First-principles data

We ran DD-r2SCAN on Ga on Sn's site next to Sb on Sn's site in rutile SnO2 [P42/mnm] (in its lowest form at each charge) (remark: the pair may not be bound; its two charges lie on unlike sites or axes; not checked against measurements) and found that its double donor level (+2/+1) above E_v is 0.64 eV, its d(E_T − E_V)/dp, +2/+1 level is -11 meV/GPa and its pressure coefficient of the (+2/+1) transition level relative to the conduction band, as depth below the CBM is 65 meV/GPa.

We ran r2SCAN ΔSCF on r2SCAN+rVV10 geometries on a C atom (bonded to H, 2 C and Ru; one of 8 alike) of intact adsorbed Ru(EtCp)2 on bare non-crystalline InGaZnO₄ (surface concentration Γ = 0.86 nm⁻²) (remark: not checked against measurements; one small patch, and a learned potential made the glass; a bond of the surface opens) and found that its core-level C 1s binding-energy shift (relative to C bonded to H, 2 C and Ru in gaseous Ru(EtCp)2, a mean over 8 such atoms) is 1.37 eV, its initial-state part of the C 1s shift (relative to C bonded to H, 2 C and Ru in gaseous Ru(EtCp)2, a mean over 8 such atoms) is 2.26 eV and its final-state (screening) part of the C 1s shift (relative to C bonded to H, 2 C and Ru in gaseous Ru(EtCp)2, a mean over 8 such atoms) is -0.89 eV.

When TiCpCl3 adsorbed on Al-terminated γ-TiAl(110) precovered with 7.3 Cl per nm² (1.37 nm² surface supercell) is calculated with RPBE//rev-vdW-DF2 (remark: the same calculation in rev-vdW-DF2 missed its lab check on clean surfaces; the surface itself rearranges; may include the slab's own magnetism; the layer rearranges into a lower form than its reference; the search may have missed a lower arrangement of the layer; may include a further rebuilding of the surface; the layer is metastable), the E_ad (negative = bound) is 0.24 eV and the adsorption energy difference from the bare surface (positive if weaker) is 0.45 eV.

We ran DFT (PBEsol) on a supported Pt_5 cluster on θ-TaN(0001) terminated by a complete NH layer at the next N positions (putative global minimum, unreacted with the surface) (remark: the same calculation in r2SCAN+rVV10 missed its lab check; a larger cell may hold a lower, longer shape; rests on an intact structure that is metastable against reacting with the surface; the program warned about an electronic state; an idealized termination) and found that its per-atom atomisation energy of the adsorbed cluster into gas-phase atoms, leaving the clean slab is 4.10 eV.

We ran r2SCAN+rVV10 on the band of the antisymmetric Co-C stretch of CH bonded to two C and Co (one mode per cell) at the reacting site after the step CoCp(CO)2 → Co(C5H5)(CO)* + CO* on Ru(0001) (clean) (1.0 nm² supercell) (remark: such values missed their lab check in r2SCAN+rVV10; the product may have lower forms) and found that its harmonic vibrational frequency is 372 1/cm and its harmonic band position after H → D exchange is 356 1/cm.

When an aluminum–beryllium defect pair (Al_B–Be_B) in h-BN [P6₃/mmc, hexagonal] (at the measured lattice, charge +1, spin 1, about C1 symmetry, nucleus: N with 2 B at 1.42 Å and 1 Be at 1.55 Å, 2.54 Å from the atom with the most spin) is calculated with HSE06 hybrid DFT, the smallest-magnitude principal value of the ¹⁴N hyperfine tensor is 1.73 MHz, the ¹⁴N A-tensor eigenvalue of intermediate magnitude is 2.68 MHz, the ¹⁴N HFC tensor principal value of greatest magnitude is 12.0 MHz and the core-polarization correction to the ¹⁴N Fermi-contact hyperfine coupling is -3.59 MHz.

When an oxygen–vacancy defect pair (O_S–V_Mo) in molybdenite (MoS₂) [P6₃/mmc, hexagonal] (2H polytype, experimental lattice, charge -2, C1 symmetry) is calculated with r2SCAN meta-GGA (remark: the structure may be metastable in r2SCAN), the shortest O–Mo bond length at the defect is 1.906 Å and the net μ_spin is 0 μB.

When an iridium atom occupying an aluminum lattice site (Ir_Al) in wurtzite AlN (μ_tot(q = -3) = 1 μB, μ_tot(q = -4) = 0 μB) is calculated with DD-r2SCAN + one-dimensional multiphonon theory with HSE06 coupling (remark: an unsure charge correction; the repulsion is overstated; such values missed their lab check badly, and real capture can be far faster), the electron capture cross section by direct multiphonon emission at room temperature for the defect in charge state -3 is 3.7e-21 cm².

When P42/nmc tetragonal Hf₀.₅Zr₀.₅O₂:(Y,F), Y on 3.12% of cation sites, F on 1.56% of anion sites (fully relaxed, single Zr₁₆Hf₁₅YO₆₃F SQS) is calculated with r2SCAN meta-GGA (remark: not checked against measurements), the average high-frequency dielectric constant ε_∞ is 4.85.

We ran HSE06-D3(BJ)//r2SCAN+rVV10 with a ωB97M-V cluster correction on the etch step (*Si)(*SiF)SiF2 + F2(g) → (*Si)SiF3 + *SiF2 (F2 breaking the Si-Si chain bond; once the site has reacted with 1 F2) on F-terminated Si(110) (one F per surface Si atom) (1.25 nm² supercell) (remark: not checked against measurements) and found that its E_ads of the reactant (negative if bound) is -0.11 eV.

When an osmium atom occupying a zinc lattice site (Os_Zn) in wurtzite ZnO (charge +1, spin 3/2, about Cs symmetry, nucleus: Zn with 4 O at 1.95 to 1.97 Å, 3.53 Å from the atom with the most spin, mean of 2 alike) is calculated with r2SCAN on HSE06 geometries (remark: the ground state is unsure), the ⁶⁷Zn electric quadrupole coupling e²qQ/h is -3.18 MHz and the Voronoi spin population of the atom is 0.010 electrons.

When Nb [Im-3m, cubic] (sheared along [1-10] on (110), cell otherwise free to relax) is calculated with r2SCAN meta-GGA, the stored elastic energy under 1.4% shear deformation is 0.7 meV atom⁻¹ and the stored elastic energy under 3.5% shear deformation is 4.0 meV atom⁻¹.

When the reaction Zn(CH3)2(g) → ZnCH3* + CH3* (dissociative adsorption; ZnCH3 goes to the Sb atom and CH3 to the Ga atom) at two bonded surface atoms (bare Ga and bare Sb) on clean GaSb (110) facet (surface cell area 1.58 nm²) is calculated with HSE06-D3(BJ)//r2SCAN+rVV10 (remark: not checked against measurements), the reactant adsorption energy (negative if bound) is -0.85 eV and the ΔE_rxn from the separated reactants to the product is -1.43 eV.

When an arsenic–scandium defect pair (As_Si–Sc_Si) in 4H-SiC [P6₃mc, hexagonal] (4H polytype, charge 0, on the Si site with 4 C at 1.89 to 1.90 Å and the Si site with 4 C at 1.88 to 1.89 Å, atom: As with 4 C at 1.88 to 1.94 Å, part of the defect) is calculated with r2SCAN ΔSCF (remark: such values missed their lab check), the As 3d core-level binding energy shift relative to substitutional As on the Si site in charge state +1 is -0.46 eV, the initial-state component of the As 3d XPS chemical shift, referenced to arsenic substituting for silicon in the +1 charge state is -0.44 eV and the core-hole screening contribution to the As 3d binding-energy shift with respect to substitutional As_Si with charge +1 is -0.02 eV.

We ran r2SCAN+rVV10 on the reaction H2(g) + Cl* → H* + HCl(g) (exchange with a surface group; the molecule's H atom bonds to the surface group's Cl atom, and the rest of the molecule stays on the surface) at a surface In atom on otherwise uncovered (11-20) surface of InN (H on an adjacent N, 1.40 nm² surface cell) (remark: not checked against measurements) and found that its reactant adsorption energy (negative if bound) is -0.14 eV and its net reaction energy including product desorption, from separated reactants to separated products is 1.29 eV.

When a gallium–tantalum defect pair (Ga_Hf–Ta_Hf) in ordered Hf₀.₅Zr₀.₅O₂ [Pc, monoclinic] (ordered alloy, ground-state structure in each charge state) is calculated with HSE06 hybrid DFT (remark: not checked against measurements), the lowest principal value of the force dipole tensor at defect charge q = 0 (positive when it dilates the crystal) is -9.5 eV, the intermediate eigenvalue of the elastic dipole tensor in charge state 0 (positive for lattice expansion) is -8.5 eV and the largest principal value of the elastic dipole tensor in charge state 0 (positive for lattice expansion) is 0.3 eV.

We ran DD-PBE0 on HSE06 geometries on a zinc–zirconium defect pair (Zn_Ga–Zr_Ga) in beta-Ga₂O₃ (charge +1, spin 1/2, on the Ga site with 4 O at a mean 1.84 Å and the Ga site with 6 O at a mean 2.00 Å, about C1 symmetry, nucleus: Ga with 6 O at 1.92 to 2.06 Å, 2.02 Å from the atom with the most spin) and found that its Voronoi spin population of the atom is -0.005 electrons.

We ran PBE0-D3(BJ)/SMD//B3LYP-D4 with no outer waters on the aqueous conversion of [Ce(SO4)(OH)(H2O)7]⁺ (tricapped trigonal prismatic, singlet, ligand bound by 1 sulfuryl O) to [Ce(SO4)(OH)(H2O)5]⁺ (square antiprismatic, singlet, ligand bound by 2 sulfuryl O) (balanced by liquid water; ligand, in any protonation state: sulfate) (remark: not checked against measurements) and found that its ΔG⦵ at 25 °C is -22.1 kJ/mol.

When the reaction Ni(dmap)2* → Ni(dmap)* + dmap* on Ni/Si-terminated NiSi(111) precovered with 2.6 Si per nm² (1.54 nm² cell, dmap: 1-dimethylamino-2-propoxide) is calculated with harmonic transition-state theory on optB88-vdW//rev-vdW-DF2 (remark: the same calculation in rev-vdW-DF2 missed its lab check on clean surfaces' barriers; the path may rise further; only an estimate, as no saddle converged; may be too fast, as any rise to the separated fragments isn't counted), the log10 of the forward rate constant in s⁻¹ at 200 °C is 10.8, the log10 of the forward rate constant in s⁻¹ at 300 °C is 11.1, the log10 of the forward rate constant in s⁻¹ at 400 °C is 11.2 and the log10 of the fraction of gas-phase collisions with the surface that lead to reaction at 300 °C is 0.0.

We ran PBEsol ΔSCF on r2SCAN+rVV10 geometries on a C atom (in C4H10AlO; bonded to H, O and 2 C) of the adsorbed product of the step O-H* + AlMe2(OiPr) → O-AlMe(OiPr)* + CH4 on hydroxylated m-HfO₂(-111) with 2.3 terminal OH, 2.3 bridging OH and 2.3 H₂O per nm² (surface concentration Γ = 0.76 nm⁻²) (remark: not checked against measurements; the product may have lower forms) and found that its C 1s core-level shift (CLS) referenced to the C atom with H, O and 2 C neighbors in gas-phase Al(CH3)2(OiPr) is -0.54 eV.

We ran DFT (PBEsol) on the band of the bend of CH bonded to two C and Hf (mixed with the C-C stretch of CH bonded to two C and Hf; the 3rd highest in wavenumber of 6 such; 4 modes per cell) at the reacting site after the step O-H* + HfCp2Me2 → O-Hf(C5H5)2Me* + CH4 on (101)-oriented alpha-cristobalite SiO₂ with 4.9 Q3 Si-OH surface sites per nm² (1.6 nm² supercell) (remark: not checked against measurements; the product may have lower forms; rough, from few k-points) and found that its sum of the two in-plane components of the infrared intensity per cell is 11 km/mol.

We ran DD-PBE0 on HSE06 geometries on an yttrium–yttrium defect pair (Y_Hf–Y_Hf) in HfSiO₄ [I4₁/amd, tetragonal] (charge 0, spin 1, about C2h symmetry, nucleus: Si with 4 O at 1.59 to 1.68 Å, 1.68 Å from the atom with the most spin, mean of 2 alike) (remark: the isotropic part lacks core polarization) and found that its ²⁹Si Fermi contact term is 14.6 MHz and its A_dip(²⁹Si) (A∥ = A_iso + 2A_dip) is -0.62 MHz.

When ZnTe (F-43m) with Na replacing 1.56% of the Zn atoms (2.8×10²⁰ cm⁻³) (periodic doping, neutral charge state, lattice vectors held at pristine r2SCAN+rVV10 values, SOC off) is calculated with TASK on r2SCAN geometries (remark: the same calculation in HSE06 missed its lab check), the shift of the absorption edge to higher energy is 0.171 eV, the hole optical effective mass is 0.569 m₀ and the unscreened plasma frequency is 0.821 eV.

When an K atom dissolved interstitially in amorphous Ru₃₇Ta₃₇N₂₆ (initial guess: largest voids, structure relaxed, mean across sites) is calculated with r2SCAN meta-GGA (remark: this method missed its lab check; a learned potential made the glass; other atoms move most in some hops; single hops understate the barrier to diffusion), the minimum single-hop barrier is 2.50 eV and the transition-state solution energy for the easiest hop, relative to bulk potassium is 5.14 eV.

When P on Si's site next to P on Si's site in beta-Si3N4 [P63/m] (net spin 1 μB at charge -1 and 0 μB at charge -2) is calculated with r2SCAN meta-GGA (remark: it has rearranged away from the named sites; one charge is never the lowest (negative U); such energies were too low in their lab check), the vertical optical ionization energy, electron to the conduction band, initial charge state -2 is 2.59 eV, the vertical emission energy for radiative capture of a hole by the defect in charge state -2 is 2.40 eV and the optical ionization energy (vertical) for hole detrapping from charge -1 is 4.95 eV.

When a Ga atom (with a share of the trapped electrons; neighbours O at 1.83, 1.98 and 2.03 Å; nearest metal In at 2.71 Å; 1.55 Å from the defect) at an O vacancy (charge 0; the missing O was bonded to 1 In and 2 Ga; nearest metals In at 1.2 Å, Ga at 1.6 Å, Ga at 3.2 Å, Ga at 3.3 Å and Ga at 3.4 Å) in amorphous In-Ga-Zn oxide (In:Ga:Zn = 1:4:1) is calculated with r2SCAN ΔSCF (remark: not checked against measurements; a learned potential made the glass; includes a lasting rearrangement of the glass), the Ga 2p core-level shift (CLS) from the mean Ga binding energy in the pristine film is -0.46 eV.

When the reaction CCl4(g) → CCl3* + Cl* (dissociative adsorption; CCl3 goes to the As atom and Cl to the Ga atom) at two bonded surface atoms (bare Ga and bare As) on clean GaAs (110) facet (surface cell area 1.35 nm²) is calculated with HSE06-D3(BJ)//r2SCAN+rVV10 (remark: r2SCAN+rVV10 missed its lab check on barriers), the activation energy with respect to the adsorbed reactant is 0.73 eV, the apparent activation energy (TS relative to the separated reactants) is 0.16 eV, the activation energy of the reverse reaction is 2.47 eV and the overall energy barrier (largest rise from any state to a later one) is 0.73 eV.

We ran PBE0-D3(BJ) on r2SCAN+rVV10 geometries on the reaction Ge-Ge + HF → Ge-F + H-Ge of one molecule with one Ge-Ge bond in non-crystalline GeSe (at a single 2.62 Å bond chosen to give a low transition state, with the attacked Ge bonded to 2 Se and 2 Ge and the departing Ge bonded to 1 Se and 2 Ge at 81° and 101° to the bond) (remark: not checked against measurements; a learned potential made the glass) and found that its energy of the molecular precursor state relative to the gas-phase molecule plus the empty glass is 0.35 eV.

We ran r2SCAN meta-GGA on an O atom (bonded to 2 In and 2 Zn; 3.62 Å from the defect) at interstitial H (charge +1; as a hydroxyl; nearest metals In at 2.6 Å, Zn at 2.6 Å, In at 2.7 Å, In at 2.7 Å and In at 3.0 Å) in amorphous In-Zn oxide (In:Zn = 2:1) (remark: not checked against measurements; a learned potential made the glass; includes a lasting rearrangement of the glass; without the cell's charged background, about 0.2 eV higher per unit of positive charge; with the core hole its sign may differ) and found that its initial-state O 1s core-level binding energy shift relative to the O average in the defect-free film is 0.58 eV and its initial-state contribution to the O 1s binding energy shift, referenced to the same atom with no defect present is 0.07 eV.

We ran ωB97X-D3(BJ) on the transition state of the gas-phase abstraction Sc(Me-amd)Cp2 + H → Sc(CH3NC(CH3)NCH2)Cp2 + H2 (doublet path; Me-amd: N,N'-dimethylacetamidinate) and found that its imaginary-mode wavenumber (magnitude) is 1074 1/cm, its total Hirshfeld charge of the reactant 1 fragment is 0.06 e and its summed atomic spin populations Σρ_spin of the reactant 1 fragment is 0.46.

We ran harmonic transition-state theory on RPBE//rev-vdW-DF2 on the reaction MoO2Cl* → MoOCl* + O* on Si-terminated Mo3Si(110) precovered with 8.9 O per nm² (1.35 nm² cell) (remark: the surface itself rearranges; the layer rearranges into a higher form than its reference, and a lower one may exist; the layer has a lower arrangement that the search missed; the barrier may be far too high, as the path may not begin at the reactant's lowest pose) and found that its log10 of the forward rate constant in s⁻¹ at 200 °C is 6.5, its log10 of the forward rate constant in s⁻¹ at 300 °C is 7.6 and its log10 of the forward rate constant in s⁻¹ at 400 °C is 8.4.

We ran rev-vdW-DF2 on SiH3 adsorbed on Rh(211) precovered with 5.6 Cl per nm² (1.07 nm² cell) (remark: this method missed its lab check on clean surfaces; an adsorbed state may be short-lived; a bond is so stretched that an adsorbate may be little more than its pieces) and found that its adsorption energy difference from the bare surface (positive if weaker) is 0.40 eV.